First-principles data

CsNaS [R-3m]; TASK; effective mass of electrons: 0.44 m₀
Nb2Os3Sn2 [#160]; DFT-HSE06; effective mass of electrons: 0.31 m₀